Computed values

When the trigonal Na2CdSTe(11-20) surface (space group P3m1) (6.8 Å thick layer) is calculated with PBEsol, the E_vac − E_VBM is 4.81 eV.
We ran PBEsol on a neutral missing Mg atom (site 5 of 5) in tetragonal Mg12AuIn3 (space group P4/mmm) (32-atom simulation cell) (remark: doubtful) and found that its density of states within about 0.4 eV of the Fermi energy is 0.446 states/eV per atom.
When K2HgGeSe4 (space group I-42m) is calculated with PET-OMat-S+D3(BJ) (machine-learned potential), the elastic stiffness coefficient c44 is 9.01 GPa, the Poisson's ratio (Voigt–Reuss–Hill average) is 0.281, the aggregate compressional wave velocity VP is 2.842 km/s, the transverse wave speed cT in a polycrystalline solid is 1.569 km/s and the Debye temperature derived from elastic moduli is 173.3 K.
When a neutral Ga-on-Sb antisite in Ni5Ga2Sb (space group I4/mmm) (32-atom cell, from the pure elements) is calculated with HSE06 (remark: doubtful: it includes the strain energy of another functional's geometry), the E_f is -0.24 eV.
We ran N12-SX on rhombohedral Nb3W3PtAl (space group R3) (remark: doubtful: it includes the strain energy of another functional's geometry) and found that its enthalpy of mixing ΔH_mix from the Pm-3 end members W6PtAl and Nb6PtAl is 42.93 meV atom⁻¹.
When the (010) surface of Cs2Al2P2S (space group C2/m) (5.9 Å film) is calculated with r2SCAN, the electron affinity χ is 2.05 eV.
When the (010) surface of MoRuAl4 (space group Cmmm) (8.5 Å film) is calculated with PBEsol, the γ_surf is 1.12 J/m2.
We ran r2SCAN on a Ga-for-Zn substitution in tetragonal ordered Mg1.5Zn0.5ScAu (space group P-4m2) (1/4 substitution) and found that its ΔE_sub is -0.40 eV.
We ran HSE06 on tetragonal ScZrIn (space group I4mm) (remark: doubtful: it includes the strain energy of another functional's geometry) and found that its E_form is -0.36 eV atom⁻¹.
We ran r2SCAN+D3(BJ) on As substituting for Se (site 4 of 4) in VMo2NbSe8 (space group P-6m2) (1 in 24) and found that its maximum spin magnetic moment on a single atom is 1.137 μ_B.
We ran HSE06 on the (100) surface of InGaTe3 (space group C2) (12.8 Å film) and found that its γ_surf is 0.27 J/m2.
When the (10-10) surface of delta-Pd2Al3 (space group P-3m1) (10.9 Å film) is calculated with r2SCAN+rVV10, the density of states within about 0.2 eV of the Fermi energy is 0.348 states/eV per atom.
When a Br-for-Se substitution (next to 2 Hf and 1 Te) in a sheet of HfTeSe4 (1/24 substitution) is calculated with AM05 (remark: doubtful: it includes the strain energy of another functional's geometry), the ΔE_sub is 0.08 eV.
We ran PBEsol on a neutral Cd-on-Te antisite (next to 4 Cd) in Cd3ZnS2Te2 (space group P3m1) (32-atom cell, from the pure elements) and found that its E_f is 2.56 eV.
We ran r2SCAN on the tetragonal Nb5Ga3(101) surface (space group I4/mcm) (4.5 Å thick layer) and found that its work function φ is 4.14 eV.
We ran optPBE-vdW on tetragonal Co4Pd5Ni4 (space group I4/m) and found that its net spin moment is 0.88 μB/atom.
We ran mBEEF on the monoclinic Pd3Ag8(001) surface (space group C2/m) (9.8 Å thick layer) and found that its density of states within about 0.2 eV of the Fermi energy is 0.288 states/eV per atom.
We ran SCAN+rVV10 on monoclinic H4FeO2Br2 (space group C2/m) and found that its theoretical occupied-unoccupied gap is 1.085 eV.
When Rh substituting for Ni in Ni3Si (space group Pm-3m) (1 in 24) is calculated with r2SCAN, the ΔE_sub is 0.21 eV.
We ran r2SCAN on an In-for-Zr substitution in cubic Zr4Co7Ge6 (space group Im-3m) (1/8 substitution) and found that its ΔE_sub is 2.86 eV.
As measured, Mo2C (β, hexagonal, P63/mmc) has a formation enthalpy of -46 kJ/mol (298 K). When trigonal dimolybdenum carbide (space group P-31m) is calculated with optPBE-vdW (remark: doubtful: it includes the strain energy of another functional's geometry), the E_form is -0.16 eV atom⁻¹.
We ran r2SCAN on the (11-20) surface of BaSrPBr (space group R3m) (6.8 Å film) and found that its E_vac − E_VBM is 3.05 eV.
We ran r2SCAN on cubic Cu6NbO8 (space group Fm-3m) and found that its unit-cell parameter a is 9.137 Å.
When a neutral missing Si atom (9-fold site) in monoclinic Zr4NiSi4 (space group C2/m) (27-atom simulation cell) is calculated with r2SCAN+SOC (remark: doubtful: the average over energy may be far from the value at the Fermi level itself, and can even change the other way), the density of states within about 0.4 eV of the Fermi energy is 0.545 states/eV per atom.